Task: estimate the B2GP-PLYP-D3(BJ)//ωB97X-D3(BJ) result for gaseous ZnCpCl (name: chloro(cyclopentadienyl)zinc) (remark: not checked against measurements).
Answer: vertical ionization potential 9.15 eV, first adiabatic ionization energy (cation relaxes to a rearranged structure) 8.50 eV, EA (adiabatic, to the rearranged anion) 0.68 eV and vertical detachment energy of the isomerized anion 2.33 eV

Q: What does r²SCAN on HSE06 geometries give for N_{O} in alpha-quartz SiO2 (charge 0, spin 1/2, about C1 symmetry, nucleus: O with 2 Si at 1.61 to 1.62 Å, 2.67 Å from the atom with the most spin)?
A: The ¹⁷O quadrupole coupling constant is -4.89 MHz and the net spin within the atom's Voronoi cell is 0.022 electrons.

Task: estimate the r²SCAN result for a Ga atom (bonded to 4 O; 2.63 Å from the defect) at interstitial H (charge +1; as a hydroxyl; nearest metals Zn at 2.4 Å, Zn at 2.5 Å, Ga at 2.6 Å, In at 2.8 Å and Zn at 2.8 Å) in non-crystalline InGaZnO4 formed by cooling at 270 kelvin per picosecond (remark: not checked against measurements; a learned potential made the glass; includes a lasting rearrangement of the glass; without the cell's charged background, about 0.2 eV higher per unit of positive charge; with the core hole its sign may differ).
Answer: initial-state Ga 1s binding energy relative to the average for gallium in the defect-free film -0.19 eV and Ga 1s binding energy shift without final-state effects, relative to the same atom in the absence of the defect -0.14 eV

Task: estimate the r²SCAN result for Sb on Ir's site at the coherent twin boundary on (111) in cubic Ir (#225).
Answer: Bader charge on Sb at the site closest to the fault plane 1.02 e, distance between antimony and its closest atom, for Sb on the site nearest the fault plane 2.76 Å, Bader charge on Sb in the bulk-like region far from the fault 1.03 e, distance between Sb and its closest neighboring atom, far from the fault 2.75 Å and ΔV_rel at a site remote from the fault plane 5.0 Å³

Q: What does harmonic transition-state theory on optB88-vdW//rev-vdW-DF2 give for the elementary step Al(CH3)F* → AlF* + CH3* on RhAl(110) with mixed Al/Rh termination (remark: the same calculation in rev-vdW-DF2 missed its lab check on barriers)?
A: The log10 of the forward rate constant in s⁻¹ at 200 °C is 4.7, the log10 of the forward rate constant in s⁻¹ at 300 °C is 6.1, the log10 of the forward rate constant in s⁻¹ at 400 °C is 7.1 and the log10 k_b (s⁻¹ per site, unit coverages) at 300 °C is 9.0.

Task: estimate the r²SCAN-D4//ωB97X-D3(BJ) result for the gas-phase ion-pair formation e⁻ + YCl2(NHMe) → YCl(NHMe)⁺ + Cl⁻ + e⁻ (remark: not checked against measurements).
Answer: 0 K thermochemical limit for the reaction 7.65 eV

Task: estimate the detailed balance with unit sticking on r²SCAN+rVV10//rev-vdW-DF2 result for the Al(CH3)2Cl adsorbate on Rh(211) (remark: the same calculation in rev-vdW-DF2 missed its lab check on binding energies; some starts fell apart, so it may be short-lived; the slab's lower magnetic state isn't used).
Answer: desorption rate constant at 200 °C, log10(k/s⁻¹) -12.8, desorption rate constant at 300 °C, log10(k/s⁻¹) -7.6 and desorption rate constant at 400 °C, log10(k/s⁻¹) -4.0

Q: What does rev-vdW-DF2 give for a parallel bilayer of BN midway between Ab Bc and Ab Ca stacking (sites lettered from the bottom, anions in capitals, in an applied vertical field D/ε0, positive upward, atoms held fixed) (remark: not checked against measurements)?
A: The energy relative to Ab Bc stacking at 2 V/nm is 4.98 meV per unit cell.